CaAu2GeS4 (I222) by evGW0@r²SCAN => theoretical E_g^dir 3.005 eV
inverse spinel magnesium orthostannate (Imma) by GGA-PBEsol => mean atomic volume 11.6 A^3/atom
MgZn5O6 (P-3m1) by r²SCAN (remark: without LO-TO splitting) => maximum zone-center phonon frequency (no LO-TO splitting) 618 cm-1
Ti10PbSi (C2/m) by BEEF-vdW (remark: doubtful: it includes the strain energy of another functional's geometry) => heat of formation -0.11 eV per atom
Fe4TiSi3 (P4/mmm) by GGA-PBEsol => heat of formation -0.74 eV per atom
InGa3NAs3 (Pm) by MACE-MPA-0 (machine-learned potential) => heat of formation -0.18 eV per atom
Na6Al2As3P (Cm) by r²SCAN => m_e* 0.19 m0
Ti6HfAl (P-6m2), +0.5% biaxial strain in the (0001) plane by mBEEF => density of states within about 0.2 eV of the Fermi energy 0.824 states/eV per atom, ΔE vs. the undeformed cell -0.223 meV atom⁻¹, avg. in-plane stress (+ = tension) 0.573 GPa
Rb3NaAuICl2 (Pm), +1.5% shear strain between [100] and [010] by PET-OMAD-S (machine-learned potential) => lowest zone-center optical phonon frequency (negative if imaginary) 27.13 cm-1
MgOF (C2/m) by r²SCAN+D3(BJ) => heat of formation -2.79 eV per atom
BaRh2Cu (R-3m) by GGA-PBEsol => density of states within about 0.2 eV of the Fermi energy 1.039 states/eV per atom, mean carrier speed at the Fermi energy 1.742 10⁵ m/s, Voigt–Reuss–Hill shear modulus 33.23 GPa, modulus of elasticity (Hill average) 87.95 GPa, C11 218.4 GPa, C12 79.59 GPa
VSn (R-3m) by PBEsol+DMFT => largest local d moment surviving at long times in the paramagnet 1.447 μB, largest instantaneous d-shell magnetic moment 2.418 μB, QP mass enhancement 2.531
P2S (C2/m) by r²SCAN+D3(BJ) => b lattice parameter 3.175 Å, crystal density 2.377 g/cm3, avg. NN distance r_NN 2.178 Å, mean S–neighbor distance (2 nearest neighbors) 2.154 Å
LaPtGe (P6_3/mmc) by GGA-PBEsol => mean atomic volume 22.2 A^3/atom
KCdI2Br (P4/mmm) by LDA => bulk modulus K 28 GPa
TiVSn2O8 (Immm) by r²SCAN+D3(BJ)-ATM (remark: doubtful: the cell and its end members may not have kept one structure) => ΔE_mix vs. Cmmm VSnO4 and Cmmm TiSnO4 6.315 meV atom⁻¹
copper aluminum disulfide (P6_3/mmc) by HSE => theoretical band gap 2.44 eV [lab value: CuAlS2 (chalcopyrite): band gap = 3.5 eV (approximate)]
TaRu5Si4 (P4/mmm) by LDA (remark: doubtful: it includes the strain energy of another functional's geometry) => heat of formation -0.64 eV per atom
AcSCl (F-43m) by GGA-PBEsol (remark: without LO-TO splitting) => maximum zone-center phonon frequency (no LO-TO splitting) 223 cm-1
Al4SnSb (P4/mmm) by MACE-MPA-0 (machine-learned potential) => Voigt–Reuss–Hill shear modulus 7.55 GPa, modulus of elasticity (Hill average) 21.37 GPa, C11 46.90 GPa, C12 42.19 GPa, C13 35.89 GPa, C33 61.11 GPa
rock-salt ScAs (Fm-3m) by GGA-PBEsol => lattice parameter a 5.418 Å, crystal density 5.008 g/cm3, avg. NN distance r_NN 2.709 Å, mean As–neighbor distance (6 nearest neighbors) 2.709 Å [lab value: a = 5.487 Å (NaCl type)]
Sc4PAsSb2 (P2/m) by r²SCAN => density of states within about 0.4 eV of the Fermi energy 0.188 states/eV per atom
YFe2Si2 (I4/mmm) by HSE => theoretical band gap 0.00 eV
Sn3SeTe2 (P3m1) by CHGNet 0.3.0 (machine-learned potential) (remark: without LO-TO splitting) => maximum zone-center phonon frequency (no LO-TO splitting) 82 cm-1